Relaxed structures from a DFT study of these cases:
- solid Sc(C12H19N2)(C5H5)2 (C12H19N2 has SMILES CC(C)N=C([N-]C(C)C)C1=CC=CC1); molecular crystal, hypothetical packing copied from the Y analogue
- gaseous Sc(C12H19N2)(C5H5)2 (C12H19N2 has SMILES CC(C)N=C([N-]C(C)C)C1=CC=CC1); hypothetical packing copied from the Y analogue

They can include metastable forms, forms that only their symmetry keeps from distorting, and reference structures, such as a clean host or a free molecule. Many lattices were held, and may come from another functional.

The crystal (Sc(C12H19N2)(C5H5)2), relaxed in rev-vdW-DF2 with the lattice free:
{"group": "P2_1/c", "cell": {"a": 8.271, "b": 28.722, "c": 9.443, "beta": 119.48}, "sites": [["C", "4e", 0.0024, 0.052, 0.8603], ["C", "4e", 0.0205, 0.0545, 0.6225], ["C", "4e", 0.0387, 0.1766, 0.9531], ["C", "4e", 0.0689, 0.533, 0.8081], ["C", "4e", 0.0785, 0.2276, 0.9347], ["C", "4e", 0.1106, 0.6734, 0.4962], ["C", "4e", 0.1457, 0.0874, 0.8772], ["C", "4e", 0.1539, 0.0881, 0.7372], ["C", "4e", 0.209, 0.1494, 0.426], ["C", "4e", 0.2175, 0.1028, 0.3794], ["C", "4e", 0.228, 0.6729, 0.054], ["C", "4e", 0.2603, 0.1124, 0.0332], ["C", "4e", 0.3059, 0.6768, 0.2257], ["C", "4e", 0.3139, 0.7068, 0.0038], ["C", "4e", 0.3223, 0.562, 0.3729], ["C", "4e", 0.3841, 0.1608, 0.5605], ["C", "4e", 0.3978, 0.0854, 0.4863], ["C", "4e", 0.4409, 0.7126, 0.281], ["C", "4e", 0.4477, 0.7309, 0.144], ["C", "4e", 0.4751, 0.5139, 0.2479], ["C", "4e", 0.4956, 0.0512, 0.1262], ["C", "4e", 0.4984, 0.6212, 0.9024], ["H", "4e", 0.0004, 0.0479, 0.501], ["H", "4e", 0.0154, 0.6595, 0.6672], ["H", "4e", 0.0514, 0.7464, 0.6448], ["H", "4e", 0.0669, 0.0246, 0.9549], ["H", "4e", 0.0696, 0.6939, 0.385], ["H", "4e", 0.0892, 0.1725, 0.3691], ["H", "4e", 0.1063, 0.0842, 0.2776], ["H", "4e", 0.1086, 0.5675, 0.6212], ["H", "4e", 0.1204, 0.6484, 0.9749], ["H", "4e", 0.1318, 0.637, 0.4721], ["H", "4e", 0.1446, 0.2452, 0.0543], ["H", "4e", 0.1714, 0.2307, 0.8823], ["H", "4e", 0.1744, 0.5059, 0.862], ["H", "4e", 0.2211, 0.5779, 0.2563], ["H", "4e", 0.2438, 0.6876, 0.5915], ["H", "4e", 0.2462, 0.1097, 0.7126], ["H", "4e", 0.2599, 0.5299, 0.3891], ["H", "4e", 0.2712, 0.6556, 0.3021], ["H", "4e", 0.2845, 0.713, 0.8798], ["H", "4e", 0.3478, 0.5864, 0.472], ["H", "4e", 0.3539, 0.619, 0.8065], ["H", "4e", 0.3764, 0.5263, 0.1246], ["H", "4e", 0.3927, 0.0052, 0.248], ["H", "4e", 0.3978, 0.0372, 0.0045], ["H", "4e", 0.4183, 0.0183, 0.77], ["H", "4e", 0.4224, 0.1941, 0.6235], ["H", "4e", 0.4494, 0.0509, 0.4822], ["H", "4e", 0.4616, 0.2412, 0.8538], ["H", "4e", 0.4718, 0.223, 0.0931], ["N", "4e", 0.2084, 0.1527, 0.0695], ["N", "4e", 0.4167, 0.0936, 0.1526], ["Sc", "4e", 0.4386, 0.149, 0.3227]]}

A free molecule (22 C, 29 H, 2 N and 1 Sc atoms), relaxed in rev-vdW-DF2:
54
pbc="F F F"
H 1.632 -3.409 4.256
H -0.386 -2.194 2.934
H 3.93 -2.799 3.079
H 3.192 -0.593 1.693
H 3.012 -2.009 0.661
H 2.213 -2.121 -1.608
H 0.972 -2.025 -2.882
H 1.445 -3.611 -2.216
H -1.904 -3.051 -0.612
H -0.971 -4.106 -1.709
H -1.519 -2.502 -2.266
H 1.96 2.85 1.234
H 0.265 3.399 1.298
H 1.245 3.353 2.788
H -0.946 0.355 3.262
H -1.454 1.961 2.673
H -0.315 1.83 4.04
H 0.498 -3.015 -0.007
H 1.407 0.849 2.58
H -2.959 3.127 -1.914
H -2.568 2.853 0.734
H -3.346 0.668 -2.964
H -2.712 0.219 1.33
H -3.214 -1.121 -0.946
H 2.093 0.212 -2.183
H 0.099 -0.005 -3.999
H 1.889 2.62 -1.009
H -1.333 2.273 -3.932
H -0.239 3.898 -2.073
C 1.762 -2.772 3.382
C 0.669 -2.112 2.669
C 2.937 -2.463 2.785
C 1.168 -1.395 1.631
N -0.055 -1.053 -0.499
N 0.239 0.753 0.834
C 2.667 -1.564 1.614
C 1.265 -2.555 -1.962
C -1.134 -3.062 -1.398
C 1.042 2.833 1.839
C -0.607 1.385 3.076
C 0.169 -2.438 -0.894
C 0.575 1.4 2.096
C 0.431 -0.56 0.646
C -2.965 2.19 -1.363
C -2.76 2.044 0.031
C -3.163 0.896 -1.915
C -2.845 0.661 0.346
C -3.101 -0.044 -0.853
C 1.345 0.968 -2.406
C 0.293 0.853 -3.356
C 1.235 2.234 -1.786
C -0.459 2.051 -3.323
C 0.111 2.902 -2.339
Sc -0.805 0.942 -1.097

A free molecule (22 C, 29 H, 2 N and 1 Sc atoms), relaxed in rev-vdW-DF2:
54
pbc="F F F"
H -3.383 -3.479 2.998
H -2.692 -2.552 0.56
H -1.874 -2.304 4.835
H -1.022 -0.148 3.437
H 0.168 -1.438 3.283
H 3.128 -1.674 0.871
H 2.962 -1.939 -0.883
H 3.06 -3.334 0.224
H -0.58 -3.315 -0.67
H 0.889 -4.325 -0.589
H 0.769 -3.013 -1.796
H -1.282 3.104 1.439
H -1.765 3.181 -0.274
H -3.006 3.238 1.005
H -3.125 1.205 -1.295
H -4.271 1.265 0.075
H -3.408 -0.251 -0.306
H 0.871 -2.661 1.254
H -2.41 0.893 1.677
H 0.919 3.09 -3.319
H -1.467 1.957 -2.789
H 2.746 1.111 -3.554
H -1.118 -0.715 -2.668
H 1.481 -1.236 -3.169
H 2.659 0.425 1.652
H 4.081 0.856 -0.609
H 0.846 2.389 1.886
H 3.144 3.11 -1.754
H 1.13 4.053 -0.23
C -2.604 -2.739 2.819
C -2.23 -2.236 1.496
C -1.837 -2.142 3.76
C -1.23 -1.328 1.621
N 0.622 -0.97 0.018
N -0.904 0.682 0.214
C -0.893 -1.191 3.086
C 2.661 -2.315 0.11
C 0.516 -3.303 -0.764
C -2.046 2.784 0.716
C -3.313 0.844 -0.271
C 1.137 -2.315 0.235
C -2.164 1.261 0.66
C -0.517 -0.546 0.58
C 0.725 2.023 -3.22
C -0.531 1.426 -2.95
C 1.686 0.983 -3.344
C -0.351 0.021 -2.898
C 1.018 -0.252 -3.149
C 2.527 1.253 0.96
C 3.271 1.479 -0.231
C 1.572 2.288 1.083
C 2.782 2.667 -0.83
C 1.72 3.16 -0.031
Sc 0.932 0.975 -0.962

A free molecule (22 C, 29 H, 2 N and 1 Sc atoms), relaxed in rev-vdW-DF2:
54
pbc="F F F"
H -1.396 -4.353 -3.405
H -2.284 -2.551 -1.603
H 1.204 -3.991 -3.787
H 1.819 -2.596 -1.55
H 1.47 -1.464 -2.854
H 0.918 2.335 -2.614
H -0.557 3.051 -1.917
H -0.505 2.623 -3.647
H -2.667 -0.079 -2.21
H -2.52 1.101 -3.54
H -2.725 1.671 -1.863
H 2.207 -1.846 2.202
H 0.825 -1.434 3.249
H 1.272 -3.141 2.992
H -1.54 -2.174 2.567
H -1.004 -3.817 2.125
H -1.83 -2.795 0.918
H -0.296 0.195 -3.025
H 0.664 -2.919 0.561
H -0.03 3.633 3.162
H -0.525 1.152 4.09
H -1.39 3.958 0.858
H -2.241 -0.044 2.373
H -2.773 1.679 0.388
H 2.448 1.308 -1.33
H 1.907 3.722 -0.229
H 2.979 -0.414 0.654
H 2.152 3.478 2.443
H 2.772 0.916 3.003
C -0.769 -3.603 -2.922
C -1.251 -2.627 -1.945
C 0.557 -3.423 -3.121
C -0.222 -1.842 -1.54
N -0.355 0.558 -0.946
N 0.092 -0.893 0.725
C 1.028 -2.287 -2.261
C -0.18 2.311 -2.643
C -2.252 0.899 -2.491
C 1.197 -2.157 2.504
C -1.116 -2.786 1.754
C -0.727 0.923 -2.307
C 0.241 -2.219 1.312
C -0.203 -0.718 -0.569
C -0.668 2.891 2.689
C -0.932 1.587 3.179
C -1.387 3.063 1.479
C -1.842 0.962 2.283
C -2.122 1.87 1.236
C 2.45 1.545 -0.27
C 2.162 2.811 0.31
C 2.73 0.636 0.777
C 2.287 2.682 1.716
C 2.617 1.335 2.01
Sc 0.309 1.277 1.026
